Calculations on rhombohedral ScSb₃Se₆ (space group R3m) with mBEEF yield an average electron effective mass of 0.25 m0.

Calculations on monoclinic AgScSSe (space group Cm) with DFT-r2SCAN yield an average electron effective mass of 0.50 m0.

With WC, we obtain for monoclinic ZnMgCdSSe₂ (space group Cc) an average electron effective mass of 0.14 m0.

Calculations on trigonal BiZnBaH (space group P3m1) with DFT-r2SCAN yield an average electron effective mass of 0.06 m0.

Calculations on AgPN2 (space group I-42d) with DFT-PBEsol yield an average electron effective mass of 0.45 m0.

With DFT-PBEsol, we obtain for rhombohedral NaAsF₆ (space group R3̄) an average electron effective mass of 1.02 m0.

Calculations on NaAg2ScCl6 (space group R3) with DFT-PBEsol (remark: doubtful) yield an average electron effective mass of 2.55 m0.

With DFT-r2SCAN, we obtain for triclinic BiCdInBr₅Cl (space group P1) an average electron effective mass of 0.97 m0.

Calculations on rhombohedral ZnCs₄As₂ (space group R3̄m) with DFT (LDA) yield an average electron effective mass of 0.26 m0.

Calculations on tetragonal AgCu₃Cl₄ (space group I4̄2m) with DFT-r2SCAN yield an average electron effective mass of 0.27 m0.

Calculations on NiZnSn2O6 (space group R3) with DFT (LDA) (remark: doubtful: the gap is so narrow that the bands may be inverted) yield an average electron effective mass of 0.21 m0.

With DFT-PBEsol, we obtain for orthorhombic Be₂RaAsP (space group Cmcm) (remark: doubtful: the gap is so narrow that the bands may be inverted) an average electron effective mass of 0.48 m0.

With TASK, we obtain for rhombohedral ZnPdY₂O₆ (space group R3̄) an average electron effective mass of 2.33 m0.

With DFT-r2SCAN, we obtain for cubic RhAgRbKF₆ (space group F4̄3m) an average electron effective mass of 1.00 m0.

With DFT-PBEsol, we obtain for monoclinic SnZnO₃ (space group C2/m) an average electron effective mass of 0.17 m0.

Calculations on monoclinic AgYSe₂ (space group C2/m) with MVS yield an average electron effective mass of 0.78 m0.

With r²SCAN-L, we obtain for orthorhombic ZnCd₂MgTe₄ (space group Pmm2) an average electron effective mass of 0.13 m0.

With TASK, we obtain for tetragonal Al₃SbAs₂ (space group I4̄m2) (remark: doubtful) an average electron effective mass of 0.34 m0.

Calculations on monoclinic WPbO₅ (space group Cm) with DFT-r2SCAN yield an average electron effective mass of 0.46 m0.

Calculations on Cu2CaGeSe4 (space group I-42m) with DFT-r2SCAN yield an average electron effective mass of 0.18 m0.

With DFT-r2SCAN, we obtain for Cd2Zn2STe3 (space group Pmm2) an average electron effective mass of 0.11 m0.

With DFT-PBEsol, we obtain for rhombohedral CuCa₂O₂I (space group R3̄m) an average electron effective mass of 0.95 m0.

With DFT-PBEsol, we obtain for monoclinic AgCuLa₂Cd₂P₄ (space group Cm) (remark: doubtful: the gap is so narrow that the bands may be inverted) an average electron effective mass of 0.28 m0.

With DFT-r2SCAN, we obtain for monoclinic CoAgSeS (space group Cm) an average electron effective mass of 0.39 m0.

Calculations on monoclinic TiSc₄O₈ (space group C2/m) with DFT-PBEsol (remark: doubtful) yield an average electron effective mass of 3.90 m0.

Calculations on tetragonal MgGeN₂ (space group I4̄2d) with WC yield an average electron effective mass of 0.23 m0.

With MGGAC, we obtain for orthorhombic CuAuAgSbS₄ (space group P222) (remark: doubtful) an average electron effective mass of 0.82 m0.

With DFT-r2SCAN, we obtain for rhombohedral NiPtTi₂Ge₂ (space group R3m) an average electron effective mass of 2.48 m0.

Calculations on trigonal HgCd₃Mg₂Se₆ (space group P3m1) with mBEEF yield an average electron effective mass of 0.12 m0.

Calculations on orthorhombic ordered Sc₀.₈Ga₀.₂N (space group Immm) with DFT-r2SCAN yield an average electron effective mass of 0.32 m0.

Calculations on triclinic TiAg₄GeS₆ (space group P1) with DFT-r2SCAN (remark: doubtful) yield an average electron effective mass of 1.92 m0.

Calculations on cubic SnOsVLi (space group F4̄3m) with MS-PBEl (remark: doubtful) yield an average electron effective mass of 0.68 m0.